## Tc2TiPa (100) (#225)
r²SCAN results
γ_surf: 1.7 J/m²

## Y5Ge2Sb2 (100) (#64)
r²SCAN+rVV10 results
work function: 4.2 eV

## alacranite (As8S9), P_S
the study of a defect (r²SCAN+rVV10, against HSE06's band edges) results
ΔHf of the defect at EF = E_VBM + Eg/2 in its most favorable growth limit: 1.71 eV

## In16CAs15 (#217)
r²SCAN+rVV10 results
mass per unit volume: 5.68 g/cm³
energy above the convex hull of competing phases: 82 meV/atom
E_coh: 3.25 eV atom⁻¹
D(EF): 0.17 per eV per atom

## Ni8Gd7LaO16 (#2)
HSE results
formation energy from the elements: -2.5 eV atom⁻¹

## MnGe2Se4 (#166)
r²SCAN+rVV10 results
incompressibility: 42 GPa

## Cu2SrAs2 (001) (#139)
r²SCAN+rVV10 results
work function: 2.3 eV

## AlBa2Ge2 (#71)
r²SCAN results
mass per unit volume: 4.93 g/cm³
energy above the convex hull of competing phases: 91 meV/atom
E_coh: 3.63 eV atom⁻¹
D(EF): 0.52 per eV per atom

## La2N (0001) (#166)
r²SCAN+rVV10 results
γ_surf: 0.7 J/m²

## Sr5Nb4O15 (P-3c1)
r²SCAN results
mass per unit volume: 5.45 g/cm³
energy above the convex hull of competing phases: -20 meV/atom
E_coh: 6.44 eV atom⁻¹
experiment: Sr5Nb4O15 (phase not stated): density 5.49 g/cm³ (from XRD lattice parameters)

## NiIr3Ge4 (Pm)
r²SCAN results
incompressibility: 179 GPa

## Ir3Si5 (#14), H_i
the study of a defect (r²SCAN, against HSE06's band edges) results
ΔHf of the defect at EF = E_VBM + Eg/2 in its most favorable growth limit: 1.54 eV

## Ta3Y2Si4 (#62)
r²SCAN results
volume: 18 A^3/atom

## ScFeAl (Cmcm)
r²SCAN results
formation energy from the elements: -0.4 eV atom⁻¹

## SnAl2O5 (#63)
HSE results
theoretical band gap: 5.2 eV

## Nb2CF2 (#164)
r²SCAN results
net spin moment: 0.0 μB per atom

## rock-salt InSe (111)
RPBE results
RPBE-calculated adsorption energy E_ads for OH: 0.05 eV

## Zn4O3S (#121)
r²SCAN results
mass per unit volume: 5.27 g/cm³
energy above the convex hull of competing phases: 67 meV/atom
E_coh: 3.55 eV atom⁻¹

## monocelsian (Al2BaSi2O8)
HSE results
theoretical band gap: 6.7 eV

## GaNa2BO4 (#82), no spin
r²SCAN results
modulus of elasticity in shear: 51.6 GPa
E: 134 GPa

## Fe5Ni4 (I4/mmm)
r²SCAN results
mass per unit volume: 8.45 g/cm³
energy above the convex hull of competing phases: 9 meV/atom
E_coh: 4.74 eV atom⁻¹
D(EF): 0.64 per eV per atom

## Cu16Mg7MnSn8Te32 (I-42m)
r²SCAN+rVV10 results
formation energy from the elements: -0.3 eV atom⁻¹

## NaHf3N4 (P63/mmc), (0001) surface
r²SCAN results
γ_surf: 0.9 J/m²

## Sn3Zr5C (0001) (#193)
r²SCAN+rVV10 results
γ_surf: 1.9 J/m²

## HgPr4Se3 (#139)
r²SCAN+rVV10 results
mass per unit volume: 7.41 g/cm³
energy above the convex hull of competing phases: -2 meV/atom
D(EF): 0.34 per eV per atom

## ZnCu2SiSe2S2 (#1)
r²SCAN results
electron effective mass in the lightest direction: 0.20 m_0
maximum directional electron effective mass: 0.21 m_0
energy separation to the next conduction band at the CBM: 0.58 eV
smallest splitting between the lowest and next conduction bands near the conduction band minimum: 0.50 eV
energy separation between the CBM and the opposite-spin conduction band edge: 0.00 eV
minimum eigenvalue of the hole effective-mass tensor: 0.40 m_0

## Ru5Ta3B2 (#127), temperature: 1600
PET-MAD results
maximum minus minimum axial CTE (300–1600 K, uMLIP MD): 10.1 ppm/K

## YLa2Te4 (112) (#122)
the study of adsorption in HSE06+D4 (starting from r²SCAN+rVV10's structures) results
energy change on hydrogen adsorption using the HSE06 hybrid functional with Grimme's D4 dispersion: -0.88 eV

## GaFeMn (210) (#62)
r²SCAN results
remark: on (210), next to Fe and Mn
r2SCAN dissociative adsorption energy of H2O (adjacent fragments): -1.39 eV

## In15CuAg16Te24Se8 (#1)
r²SCAN+rVV10 results
mass per unit volume: 5.94 g/cm³
energy above the convex hull of competing phases: 20 meV/atom
E_coh: 3.09 eV atom⁻¹
D(EF): 0.27 per eV per atom

## Ti12Zr4YBa15O48 (#8)
HSE results
theoretical band gap: 1.0 eV

## InTi3N2 (P63/mmc)
HSE results
theoretical band gap: 0.0 eV